First-principles data

r2SCAN shifted to the HSE06 gap predicts that Rb₂SiH₄ [P2₁/m] has a refractive index at long wavelengths of 1.71, an electronic permittivity of 2.91, a refractive index at 589 nm of 1.77, a birefringence at long wavelengths of 0.029, a birefringence at 589 nm of 0.034 and a Abbe number of 14.
r2SCAN+U gives Ba₂VO(PO₄)₂ [C2/c] an electron mass (at 5° from a) of 33 m_e and an electron mass (along b) of 34 m_e.
DFT (r2SCAN) gives PaRuAsH [P4/nmm] a wavelength (dip in reflectance) of 570 nm and a reflectance (dip in reflectance) of 46 %.
DFT (r2SCAN) predicts that Ti5GaSn3 [P63/mcm] has a field gradient Vzz (Ga) of 2.93 ×10²¹ V/m², a field gradient's asymmetry (Ga) of 0.00, a quadrupole coupling size (Ga) of 12.1 MHz, a highest NQR line (Ga) of 6.07 MHz, a field gradient Vzz (Sn) of -10.1 ×10²¹ V/m² and a field gradient's asymmetry (Sn) of 0.72.